Computed values

formula, space group, functional, theoretical least direct gap [eV], theoretical band gap with spin-orbit coupling [eV], theoretical least direct gap with spin-orbit coupling [eV]
HgBeTe2, Pmc21, HSE06 hybrid DFT, 1.50, 1.16, 1.28